DFT results

formula; space group; method; result
SrSbO₂I; Cmcm; r2SCAN meta-GGA; "field gradient Vzz (Sr) 2.51 ×10²¹ V/m²; field gradient's asymmetry (Sr) 0.60; quadrupole coupling size (Sr) 18.5 MHz; highest NQR line (Sr) 3.00 MHz; field gradient Vzz (Sb) -25.7 ×10²¹ V/m²; field gradient's asymmetry (Sb) 0.25"
Mn₂Se₃; C2/m; r2SCAN meta-GGA; "plasma frequency 2.46 eV; rms Fermi velocity 4.42 ×10⁵ m/s; resistivity times mean free path 39.9 ×10⁻¹⁶ Ω m²; lowest plasma frequency 2.02 eV; highest plasma frequency 2.79 eV; resistivity times mean free path along best axis 32.7 ×10⁻¹⁶ Ω m²"
Ti₂Fe₃Ge; R3̄m; HSE06 hybrid DFT; calculated band gap 0.00 eV
AgHg₂GaSe₄; I4̄2m; r2SCAN+rVV10; "mean Bader charge (Ag) 0.34 e; mean Bader charge (Hg) 0.43 e; mean Bader charge (Ga) 1.08 e; mean Bader charge (Se) -0.57 e"